Computed values

gas-phase ion-pair formation e⁻ + RhCp(NH3) → Rh(NH3)⁺ + Cp⁻ + e⁻ by PBE0-D3(BJ)//ωB97X-D3(BJ) (remark: not checked against measurements) → thermochemical threshold energy at 0 K 7.60 eV
gas-phase ion-pair production with cation rearrangement (e⁻ + Nb(O)H3 → Nb(O)H2⁺ + H⁻ + e⁻) by ωB97M-V//ωB97X-D3(BJ) (remark: not checked against measurements; a ground state's spin is unsure) → thermochemical threshold energy at 0 K 9.98 eV
gas-phase dissociative ionization e⁻ + CuF(vtms) → Cu(vtms)⁺ (rearranged) + F + 2 e⁻, vtms: vinyltrimethylsilane by r2SCAN-D4//ωB97X-D3(BJ) (remark: not checked against measurements) → thermochemical threshold energy at 0 K 11.44 eV
gas-phase ion-pair formation e⁻ + AsH2(vinyl) → AsH2⁻ + C2H3⁺ + e⁻ by r2SCAN-D4//ωB97X-D3(BJ) (remark: not checked against measurements) → thermochemical threshold energy at 0 K 10.41 eV
the gas-phase dissociative ionization e⁻ + CrOCl → CrCl + O⁺ + 2 e⁻ by ωB97M-V//ωB97X-D3(BJ) (remark: not checked against measurements) → thermochemical threshold energy at 0 K 18.43 eV
F⁻ production by DEA to gas-phase AlF2Br with AlFBr as the neutral fragment by CCSD(T)//ωB97X-D3(BJ) (remark: not checked against measurements) → thermochemical threshold energy at 0 K 3.31 eV
gas-phase ion-pair formation e⁻ + AlMePh → AlPh⁺ + CH3⁻ + e⁻ by PBE0-D3(BJ)//ωB97X-D3(BJ) (remark: not checked against measurements) → thermochemical threshold energy at 0 K 9.47 eV
gas-phase dissociative ionization e⁻ + PMe2(NHMe) → PMe(NHMe)⁺ + CH3 + 2 e⁻ by r2SCAN-D4//ωB97X-D3(BJ) (remark: not checked against measurements) → thermochemical threshold energy at 0 K 9.16 eV
electron-induced loss of a singly charged chlorine cation from gas-phase SnHCl leaving neutral SnH and 2 free electrons by CCSD(T)//ωB97X-D3(BJ) (remark: not checked against measurements) → thermochemical threshold energy at 0 K 16.71 eV
gas-phase dissociative ionization e⁻ + AlH2(NHMe) → AlH2⁺ + NHMe + 2 e⁻ by CCSD(T)//ωB97X-D3(BJ) (remark: not checked against measurements) → thermochemical threshold energy at 0 K 11.48 eV
dissociative electron ionisation of an isolated TaO2Br molecule into TaOBr⁺, atomic oxygen and 2 outgoing electrons by CCSD(T)//ωB97X-D3(BJ) (remark: not checked against measurements) → thermochemical threshold energy at 0 K 14.82 eV
gas-phase dissociative electron attachment e⁻ + C6H5F → Ph⁻ + F, parent molecule: fluorobenzene by r2SCAN-D4//ωB97X-D3(BJ) (remark: not checked against measurements) → thermochemical threshold energy at 0 K 4.46 eV
gas-phase dissociative ionization e⁻ + SiMe2(NHSiMe3) → SiMe2 + NHSiMe3⁺ (rearranged) + 2 e⁻ by r2SCAN-D4//ωB97X-D3(BJ) (remark: not checked against measurements) → thermochemical threshold energy at 0 K 9.61 eV
electron-induced loss of a singly charged fluorine cation from gas-phase MoF5(OH) leaving neutral MoF4(OH) and 2 free electrons by ωB97M-V//ωB97X-D3(BJ) (remark: not checked against measurements) → thermochemical threshold energy at 0 K 20.76 eV
F⁻ production by DEA to gas-phase HfF2(NH2) with HfF(NH2) as the neutral fragment by CCSD(T)//ωB97X-D3(BJ) (remark: not checked against measurements; the spin-orbit correction may lower a closed shell slightly too much) → thermochemical threshold energy at 0 K 3.26 eV
I⁻ production by DEA to gas-phase TaOI2 with TaOI as the neutral fragment by ωB97M-V//ωB97X-D3(BJ) (remark: not checked against measurements; a ground state's spin is unsure) → thermochemical threshold energy at 0 K 0.78 eV